Simulation summary

When an O atom (bonded to 2 Ga and 2 Zn; 2.85 Å from the defect) at an O vacancy holding one H (charge -1; as H on metal; the missing O was bonded to 2 Ga and 1 Zn; nearest metals Ga at 1.8 Å, Zn at 2.0 Å, Ga at 2.8 Å, Zn at 3.1 Å and Zn at 3.6 Å) in amorphous InGaZnO4 of low density (5.24 g/cm³) is calculated with HSE06 on r²SCAN geometries (remark: such values missed their lab check; a learned potential made the glass; it may ionize in a larger cell; metals trap two of the electrons, and in HSE06 such forms are almost never as stable as charge +1), the quadrupole coupling C_Q of ¹⁷O is 2.36 MHz.